Calculated properties

Task: estimate the r²SCAN+rVV10 result for MnCoNiSn (F-43m) (on the lattice of MnCoNiAl).
Answer: electronic DOS in a window of about ±0.2 eV centered on the Fermi energy 0.527 states/eV per atom, average Fermi velocity 4.236 10⁵ m/s, spin polarisation of the electronic states near the Fermi level -42.19 % and largest atomic spin magnetic moment 3.579 Bohr magnetons

Q: What does PBEsol+D3 give for Li2NaAuO (P4/mmm)?
A: The lowest q = 0 optical phonon frequency ν_opt (minus sign if imaginary) is 69.93 cm-1.

Task: estimate the DFT (PBEsol) result for ZrTa2C (Cmmm) (+1% (001) biaxial strain).
Answer: lowest q = 0 optical phonon frequency ν_opt (minus sign if imaginary) 111.7 cm-1

Q: What does hybrid DFT (HSE06) give for Nb2Pt3 (I4/mmm) (lattice parameters set to Hf2Pt3 values) (remark: without LO-TO splitting)?
A: The highest-frequency Γ mode without LO–TO splitting is 207 cm-1.